Computed values

At the HLE16 level, MgHe$_2$TiF$_6$ (Fm$\bar{3}$m, No. 225) (remark: doubtful) shows a hole mass (harmonic mean over directions) of 4.207 m_e.
According to SevenNet-l3i5 (machine-learned potential), Tl$_2$PdHgBr$_6$ (C2/m, No. 12) has a volume of 37 Å³ per atom.
According to PET-OMAD-S (machine-learned potential), Cd$_2$HgZnTe$_4$ (P$\bar{4}$m2, No. 115) (remark: without LO-TO splitting) has a top optical phonon of 177 cm⁻¹.
At the r2SCAN+rVV10 level, VNi$_2$Ga (P4/mmm, No. 123) shows an energy of formation of -0.3 eV per atom.
At the r2SCAN level, Mg$_4$Te$_3$Se (P$\bar{4}$3m, No. 215) shows a density of 3.663 g/cm³, a mean distance to the nearest neighbour of 2.679 Å, a lattice constant a of 6.328 Å, a mean distance from Te to its 4 nearest neighbours of 2.784 Å and a mean distance from Se to its 4 nearest neighbours of 2.617 Å.
According to PET-MAD-S 1.6 (machine-learned potential), NaFeS3 (R-3) (+1% biaxial strain in the (0001) plane) (remark: doubtful: it relaxed to a cell whose proportions differ from the given one's by over 8%) has an energy relative to the unstrained cell of 1.031 meV/atom and a mean in-plane stress, positive in tension of 0.872 GPa.
At the r2SCAN level, CuBiW2O8 (P1) (remark: without LO-TO splitting) shows a top optical phonon of 891 cm⁻¹.
According to HSE06, Al$_2$B$_4$N$_5$As (R3, No. 146) has a computed smallest direct gap of 4.560 eV.
According to PBEsol, Ca$_6$HfS$_8$ (Fm$\bar{3}$m, No. 225) has a static permittivity of 12.
At the MACE-MPA-0 (machine-learned potential) level, InGaS$_3$ (P6$_3$/mmc, No. 194) shows a bulk modulus of 79 GPa.
According to vdW-DF3-opt2, HfAuZn$_2$ (F$\bar{4}$3m, No. 216) has a density of states within about 0.2 eV of the Fermi level of 0.345 states/eV per atom and a mean Fermi velocity of 6.822 10⁵ m/s.
At the MACE-MPA-0+D3(BJ) (machine-learned potential) level, Te$_5$Se$_3$O$_{16}$ (Pm, No. 6) (remark: doubtful: it relaxed to a cell whose proportions differ from the given one's by over 8%) shows a volume of 15 Å³ per atom.
At the PBEsol level, LaInTe$_2$ (R3m, No. 160) (+2% uniaxial strain along [11-20]) (remark: without LO-TO splitting) shows a top optical phonon of 129 cm⁻¹.
According to r2SCAN, AlSiCN (P3m1) (at 8 GPa) has a computed band gap of 3.9 eV.
At the HSE12s level, Fe$_7$Al$_2$ (P$\bar{3}$m1, No. 164) (+2.4% biaxial strain in the (0001) plane) shows a volume of 14 Å³ per atom.
According to PBEsol, Ga$_2$AlBAs$_4$ (I$\bar{4}$2m, No. 121) (remark: without LO-TO splitting) has a top optical phonon of 578 cm⁻¹.